{"compound": "the reaction SiN(CH3)2* + H* → HN(CH3)2* + Si* on Si-terminated tetragonal MoSi2(112)", "method": "harmonic transition-state theory on rev-vdW-DF2", "remark": "this method missed its lab check on barriers; the saddle is only one stage's, and another may be higher; DFT didn't follow the whole path", "log10 of the forward rate coefficient in s⁻¹ per surface site at 200 °C, for unit coverages of the reactants": 2.1, "log10 of the forward rate coefficient in s⁻¹ per surface site at 300 °C, for unit coverages of the reactants": 4.1, "log10 of the forward rate coefficient in s⁻¹ per surface site at 400 °C, for unit coverages of the reactants": 5.4, "base-10 logarithm of the per-site reverse rate constant in s⁻¹ at 300 °C and unit coverages": 3.9}